When AgLaRb2I6 (space group P-3m1, No. 164) is calculated with optB88-vdW, the formation energy is -1.6 eV per atom.
When Zr3TiO8 (space group I-42m, No. 121) is calculated with GGA-PBEsol, the formation energy is -3.4 eV per atom.
We ran HSE06 on Ta3Mo (space group Cmcm) (remark: doubtful: it includes the strain energy of another functional's geometry) and found that its formation energy is -0.1 eV per atom.
When SnCdNa2Se3S (space group P1, No. 1) is calculated with MACE-MPA-0 (machine-learned potential), the formation energy is -0.8 eV per atom.